With r2SCAN, we obtain for AgScSn (P-62m) a Drude plasma frequency of 1.58 eV, a r.m.s. Fermi speed of 3.34 ×10⁵ m/s, a ρλ of 67.8 ×10⁻¹⁶ Ω m², a lowest Drude plasma frequency of 1.32 eV, a largest principal value of ωp of 2.00 eV and a ρλ along the most favorable axis of 44.6 ×10⁻¹⁶ Ω m².
Calculations on SrAgZnSn2 (I-4m2) with r2SCAN yield a Drude plasma frequency of 4.54 eV, a r.m.s. Fermi speed of 9.48 ×10⁵ m/s, a ρλ of 23.1 ×10⁻¹⁶ Ω m², a lowest Drude plasma frequency of 3.81 eV, a largest principal value of ωp of 4.86 eV and a ρλ along the most favorable axis of 20.5 ×10⁻¹⁶ Ω m².
Calculations on Fe4Rh (C2/m) with r2SCAN yield a Drude plasma frequency of 5.71 eV, a r.m.s. Fermi speed of 6.10 ×10⁵ m/s, a ρλ of 10.8 ×10⁻¹⁶ Ω m², a lowest Drude plasma frequency of 5.62 eV, a largest principal value of ωp of 5.89 eV and a ρλ along the most favorable axis of 10.1 ×10⁻¹⁶ Ω m².
Calculations on TiZn3 (P63/mmc) with r2SCAN yield a Drude plasma frequency of 3.72 eV, a r.m.s. Fermi speed of 4.01 ×10⁵ m/s, a ρλ of 16.1 ×10⁻¹⁶ Ω m², a lowest Drude plasma frequency of 3.70 eV, a largest principal value of ωp of 3.73 eV and a ρλ along the most favorable axis of 13.7 ×10⁻¹⁶ Ω m².
With r2SCAN, we obtain for Ca2Rh4Sn3Zn (P-4m2) a Drude plasma frequency of 3.87 eV, a r.m.s. Fermi speed of 5.23 ×10⁵ m/s, a ρλ of 17.7 ×10⁻¹⁶ Ω m², a lowest Drude plasma frequency of 3.37 eV, a largest principal value of ωp of 4.10 eV and a ρλ along the most favorable axis of 15.7 ×10⁻¹⁶ Ω m².
Calculations on MgVPd6 (P4/mmm) with r2SCAN yield a Drude plasma frequency of 3.35 eV, a r.m.s. Fermi speed of 3.16 ×10⁵ m/s, a ρλ of 15.4 ×10⁻¹⁶ Ω m², a lowest Drude plasma frequency of 2.40 eV, a largest principal value of ωp of 3.74 eV and a ρλ along the most favorable axis of 13.2 ×10⁻¹⁶ Ω m².
Calculations on Ni2Sc2Sn (P4/mbm) with r2SCAN yield a Drude plasma frequency of 4.32 eV, a r.m.s. Fermi speed of 4.17 ×10⁵ m/s, a ρλ of 12.5 ×10⁻¹⁶ Ω m², a lowest Drude plasma frequency of 3.15 eV, a largest principal value of ωp of 6.00 eV and a ρλ along the most favorable axis of 7.59 ×10⁻¹⁶ Ω m².
With r2SCAN, we obtain for Zr3ZnIn (P21/m) a Drude plasma frequency of 2.20 eV, a r.m.s. Fermi speed of 2.70 ×10⁵ m/s, a ρλ of 30.0 ×10⁻¹⁶ Ω m², a lowest Drude plasma frequency of 1.74 eV, a largest principal value of ωp of 2.52 eV and a ρλ along the most favorable axis of 23.0 ×10⁻¹⁶ Ω m².
Calculations on ordered Na0.5Li1.5RhO3 (C2/m) with r2SCAN yield a Drude plasma frequency of 0.83 eV, a r.m.s. Fermi speed of 0.97 ×10⁵ m/s, a ρλ of 77.5 ×10⁻¹⁶ Ω m², a lowest Drude plasma frequency of 0.58 eV, a largest principal value of ωp of 0.99 eV and a ρλ along the most favorable axis of 60.0 ×10⁻¹⁶ Ω m².
Calculations on Ge3InY4 (Pmm2) with r2SCAN yield a Drude plasma frequency of 3.42 eV, a r.m.s. Fermi speed of 4.58 ×10⁵ m/s, a ρλ of 19.7 ×10⁻¹⁶ Ω m², a lowest Drude plasma frequency of 1.90 eV, a largest principal value of ωp of 5.02 eV and a ρλ along the most favorable axis of 8.99 ×10⁻¹⁶ Ω m².
Calculations on Ag3F7Y (Cm) with r2SCAN yield a Drude plasma frequency of 0.42 eV, a r.m.s. Fermi speed of 0.54 ×10⁵ m/s, a ρλ of 164 ×10⁻¹⁶ Ω m², a lowest Drude plasma frequency of 0.22 eV, a largest principal value of ωp of 0.57 eV and a ρλ along the most favorable axis of 102 ×10⁻¹⁶ Ω m².
With r2SCAN, we obtain for HfRh3Sc2 (P4/mmm) a Drude plasma frequency of 5.09 eV, a r.m.s. Fermi speed of 4.95 ×10⁵ m/s, a ρλ of 10.4 ×10⁻¹⁶ Ω m², a lowest Drude plasma frequency of 5.05 eV, a largest principal value of ωp of 5.16 eV and a ρλ along the most favorable axis of 10.1 ×10⁻¹⁶ Ω m².
With r2SCAN, we obtain for VMn2Rh (P4/mmm) a Drude plasma frequency of 4.49 eV, a r.m.s. Fermi speed of 5.28 ×10⁵ m/s, a ρλ of 13.8 ×10⁻¹⁶ Ω m², a lowest Drude plasma frequency of 4.46 eV, a largest principal value of ωp of 4.56 eV and a ρλ along the most favorable axis of 13.1 ×10⁻¹⁶ Ω m².
Calculations on AsCoRh (F-43m) with r2SCAN yield a Drude plasma frequency of 4.87 eV, a r.m.s. Fermi speed of 5.74 ×10⁵ m/s and a ρλ of 12.2 ×10⁻¹⁶ Ω m².
With r²SCAN+rVV10, we obtain for CaY2Bi2 (P4/mbm) a Drude plasma frequency of 1.42 eV, a r.m.s. Fermi speed of 2.89 ×10⁵ m/s, a ρλ of 75.9 ×10⁻¹⁶ Ω m², a lowest Drude plasma frequency of 1.29 eV, a largest principal value of ωp of 1.48 eV and a ρλ along the most favorable axis of 72.2 ×10⁻¹⁶ Ω m².
Calculations on Au3InLa2 (Fmmm) with r2SCAN yield a Drude plasma frequency of 3.76 eV, a r.m.s. Fermi speed of 4.43 ×10⁵ m/s, a ρλ of 17.3 ×10⁻¹⁶ Ω m², a lowest Drude plasma frequency of 3.63 eV, a largest principal value of ωp of 3.84 eV and a ρλ along the most favorable axis of 15.7 ×10⁻¹⁶ Ω m².
Calculations on BaIn4IrPd2 (R-3m) with r2SCAN yield a Drude plasma frequency of 4.38 eV, a r.m.s. Fermi speed of 6.39 ×10⁵ m/s, a ρλ of 17.6 ×10⁻¹⁶ Ω m², a lowest Drude plasma frequency of 2.45 eV, a largest principal value of ωp of 5.08 eV and a ρλ along the most favorable axis of 13.5 ×10⁻¹⁶ Ω m².
Calculations on Ba2Pt4CuGa3 (P-4m2) with r2SCAN yield a Drude plasma frequency of 4.31 eV, a r.m.s. Fermi speed of 5.79 ×10⁵ m/s, a ρλ of 16.2 ×10⁻¹⁶ Ω m², a lowest Drude plasma frequency of 2.77 eV, a largest principal value of ωp of 4.91 eV and a ρλ along the most favorable axis of 12.7 ×10⁻¹⁶ Ω m².
Calculations on Cu2HSe2 (C2/m) with r²SCAN+rVV10 yield a Drude plasma frequency of 2.42 eV, a r.m.s. Fermi speed of 2.86 ×10⁵ m/s, a ρλ of 25.6 ×10⁻¹⁶ Ω m², a lowest Drude plasma frequency of 2.00 eV, a largest principal value of ωp of 2.89 eV and a ρλ along the most favorable axis of 19.6 ×10⁻¹⁶ Ω m².
With r2SCAN, we obtain for AgHfPd (Cmcm) a Drude plasma frequency of 4.43 eV, a r.m.s. Fermi speed of 6.63 ×10⁵ m/s, a ρλ of 17.4 ×10⁻¹⁶ Ω m², a lowest Drude plasma frequency of 3.96 eV, a largest principal value of ωp of 4.75 eV and a ρλ along the most favorable axis of 15.2 ×10⁻¹⁶ Ω m².
With r2SCAN, we obtain for PtSnTi6 (Pm-3) a Drude plasma frequency of 2.43 eV, a r.m.s. Fermi speed of 1.89 ×10⁵ m/s, a ρλ of 17.3 ×10⁻¹⁶ Ω m² and a transport spin polarization of 1 %.
With r2SCAN, we obtain for ordered Sr0.8Ca0.2Mg (P4/mmm) a Drude plasma frequency of 4.54 eV, a r.m.s. Fermi speed of 5.73 ×10⁵ m/s, a ρλ of 14.9 ×10⁻¹⁶ Ω m², a lowest Drude plasma frequency of 4.46 eV, a largest principal value of ωp of 4.58 eV and a ρλ along the most favorable axis of 14.7 ×10⁻¹⁶ Ω m².
Calculations on Ag2Sc3Sn4 (C2/m) with r2SCAN yield a Drude plasma frequency of 3.29 eV, a r.m.s. Fermi speed of 4.71 ×10⁵ m/s, a ρλ of 23.5 ×10⁻¹⁶ Ω m², a lowest Drude plasma frequency of 1.92 eV, a largest principal value of ωp of 4.07 eV and a ρλ along the most favorable axis of 16.2 ×10⁻¹⁶ Ω m².
With r2SCAN, we obtain for Al2Ni5Pt (Pbam) a Drude plasma frequency of 3.90 eV, a r.m.s. Fermi speed of 3.82 ×10⁵ m/s, a ρλ of 13.9 ×10⁻¹⁶ Ω m², a lowest Drude plasma frequency of 3.79 eV, a largest principal value of ωp of 4.01 eV and a ρλ along the most favorable axis of 13.0 ×10⁻¹⁶ Ω m².